Simulation summary

the reaction HfCp(NH)Cl* → HfCpNCl* + H* on Hf/N-terminated HfN(100)
functional: harmonic transition-state theory on r2SCAN+rVV10//rev-vdW-DF2
remark: the same calculation in rev-vdW-DF2 missed its lab check on barriers; the barrier may be too low, as DFT didn't follow the whole path
log10 of the forward rate constant in s⁻¹ (200 °C): -1.7
log10 of the forward rate constant in s⁻¹ (300 °C): 0.8
log10 of the forward rate constant in s⁻¹ (400 °C): 2.6
log10 of the backward rate constant in s⁻¹ (300 °C, per site at unit coverages): 1.8

polar Pca2₁ ZrO₂ with cation-site fractions of 3.12% Mg and 6.25% Nb, no applied stress, one quasirandom Zr₂₉Nb₂MgO₆₄ supercell, lowest-energy route found for polarity inversion of 32 f.u., path unconstrained
functional: r2SCAN+rVV10
volume per cation site (at the transition state): 33.77 Å³
calculated band gap (at the transition state): 3.7 eV

α-cristobalite SiO2(101) with 4.9 single silanols per nm², one impact of a neutral 25 eV Ar atom, incident along the normal, aimed at a point 0.1 Å from the highest Si atom, on a line that passes 0.87 Å from O at the top and 1.68 Å from H 0.1 Å above the top, slab at 0 K, depths below the host's highest atom, negative above it
functional: r2SCAN molecular dynamics
remark: the total energy wasn't well conserved; one trajectory, not a mean
gain in potential energy (at 297.5 fs): 5.35 eV

α-Al2O3 (space group R-3c), Ca on Al's site, charge +1, spin 1, about C1 symmetry, nucleus: O with 4 Al at 1.87 to 2.16 Å and 1 O at 2.14 Å, with the most spin, mean of 2 alike
functional: r2SCAN on HSE06 geometries
remark: in a test radical the isotropic part was over 25% off the all-electron value
isotropic ¹⁷O hyperfine coupling a: -37.6 MHz
axial ¹⁷O hyperfine coupling b (A∥ = a + 2b): -34.7 MHz

amorphous Ga-Zn oxide (Ga:Zn = 5:1), Ga atom (bonded to 5 O; to 4 O without the defect; 3.37 Å from the defect) at interstitial H (charge -1; as a hydroxyl; nearest metals Ga at 2.5 Å, Ga at 2.5 Å, Ga at 2.5 Å, Zn at 2.6 Å and Ga at 3.2 Å)
functional: HSE06 on r2SCAN geometries
remark: such values missed their lab check; a learned potential made the glass; metals trap two of the electrons
quadrupole coupling C_Q of ⁷¹Ga: -21.8 MHz

CH₂CHCH₂ on the Ni-terminated (100) surface of δ-Ni₂Si (axes b < a < c) bearing 5.7 SiCl species per nm², A = 1.05 nm²
functional: optB88-vdW//rev-vdW-DF2
remark: the same calculation in rev-vdW-DF2 missed its lab check on clean surfaces; the layer rearranges into a higher form than its reference, and a lower one may exist
formation energy (against CH4(g) and H2(g)): 2.31 eV
change in adsorption energy from the clean surface (positive if weaker): 0.36 eV

NH₂O⁻-induced Si–Si bond breaking in water at a SiH₂-Si edge position of the H-passivated Si10 cage mimicking Si(100), associative attack at 1 molar etchant, with 3 more water molecules included explicitly
functional: ωB97M-V/SMD//B3LYP-D4
remark: this method missed its lab check
Gibbs energy of the fourth transition state relative to the separated reactants (H transfer, 25 °C): 49.9 kJ/mol
Gibbs energy of the product complex relative to the separated reactants (25 °C): -51.9 kJ/mol

bare Si(100), with buckled dimers (p(2×2)), C atom (bonded to 2 C and O) of intact adsorbed phenol, coverage 0.85 per nm²
functional: r2SCAN ΔSCF on r2SCAN+rVV10 geometries
remark: not checked against measurements; less sure, as electrons probably drifted into a level that the hole pulls down
core-level C 1s binding-energy shift (relative to C bonded to O and 2 C in gaseous phenol): -1.27 eV
final-state (screening) part of the C 1s shift (relative to C bonded to O and 2 C in gaseous phenol): -2.06 eV

4H-carborundum, Be replacing Si (Be(Si)), 4H polytype, charge 0, spin 1, on the hexagonal site of Si, about Cs symmetry, nucleus: C with 1 Be at 1.85 Å and 3 Si at 1.86 to 1.88 Å, 3.14 Å from the atom with the most spin
functional: DFT-HSE06
principal ¹³C hyperfine value (smallest in size): 5.75 MHz
principal ¹³C hyperfine value (middle in size): 9.73 MHz
principal ¹³C hyperfine value (largest in size): 35.9 MHz
core-polarization part of the isotropic ¹³C hyperfine coupling: -12.8 MHz

reactant complex of the gas-phase protolysis Co(tmeda)Cl2 + H2O2 → Co(tmeda)(OOH)Cl + HCl, quartet; tmeda: tetramethylethylenediamine
functional: ωB97X-D3(BJ)
entropy at 298 K and 1 bar relative to the separated reactants: -168.1 J/(mol K)
total Hirshfeld charge on the first reactant's atoms: 0.00 e
net spin population on the first reactant's atoms: 2.97

fluorinated (110) surface of rutile SnO₂ bearing 9.3 F atoms per nm², reaction Sn* + 4 F* + C2H6(g) → Sn vacancy + SnF3(C2H5)(g) + HF(g) at a top Sn atom (originally bonded to 5 O and 1 F), cell area 1.29 nm²
functional: HSE06-D3(BJ)//r2SCAN+rVV10
remark: r2SCAN+rVV10 missed its lab check on which materials etch; sensitive to the slab's thickness
overall reaction energy per atom removed: 5.89 eV

amorphous In-Ga-Zn-O (In:Ga:Zn = 3:1:2), In atom (bonded to 5 O; to 6 O without the defect; 2.06 Å from the defect) at an O vacancy with one H 2.1 Å away (charge -1; as H on metal; the missing O was bonded to 3 In; the metals nearest to the vacant site are In at 1.8 Å, In at 2.1 Å, In at 2.5 Å, In at 3.7 Å and In at 3.7 Å)
functional: HSE06 on r2SCAN geometries
remark: such values missed their lab check, which had only other elements; a learned potential made the glass; the structure isn't a minimum in HSE06; it may ionize in a larger cell; metals trap two of the electrons, and in HSE06 such forms are almost never as stable as charge +1
quadrupole coupling C_Q of ¹¹⁵In: 277 MHz

the reaction Ru(C2H5)Cp(CO)2* → Ru(C2H5)Cp(CO)* + CO* on Ru(10-15) precovered with 8.9 NH per nm², 1.69 nm² cell
functional: rev-vdW-DF2
remark: this method missed its lab check on clean surfaces' barriers
activation barrier from the adsorbed reactant: 0.49 eV
energy of the transition state relative to the gas-phase reactant: -1.14 eV

reaction MoH(Cp)* → MoH* + (Cp)* on Mo/Si-terminated tetragonal MoSi2(110)
functional: harmonic transition-state theory on rev-vdW-DF2
remark: this method missed its lab check on barriers; the saddle has no imaginary mode on a rigid slab
log10 of the forward rate constant in s⁻¹ (200 °C): -15.2
log10 of the forward rate constant in s⁻¹ (300 °C): -10.1
log10 of the forward rate constant in s⁻¹ (400 °C): -6.5
log10 of the backward rate constant in s⁻¹ (300 °C, per site at unit coverages): 9.6

SiH₃CH₃* → CH₃* + SiH₃* step on Si-terminated tetragonal-phase WSi₂(112) at an W pre-coverage of 18.5 nm⁻², A = 1.24 nm²
functional: r2SCAN+rVV10//rev-vdW-DF2
remark: the same calculation in rev-vdW-DF2 missed its lab check on clean surfaces' barriers; the layer is metastable; only an estimate, as no saddle converged; further bonds break past the saddle; the top lies below the separated reactants or products
energy of the transition state relative to the gas-phase reactant: -3.19 eV

InAlP₂ (P-4m2) with a substitutional Ge concentration of 3.4×10²⁰/cm³ (3.12% of In lattice sites), ordered alloy supercell, periodic charge-neutral doping, pristine r2SCAN lattice constants, SOC not included
functional: DFT-r2SCAN
remark: not checked against measurements
shift of the valence band edge on doping (aligned at the host's cores): -0.012 eV
spectral weight kept by the valence band edge: 99 %
share of the valence band edge on Ge: 0.1 %
spin splitting of the valence band edge (minority minus majority): 0.005 eV
shift of the conduction band edge on doping (aligned at the host's cores): -0.031 eV
spectral weight kept by the conduction band edge: 97 %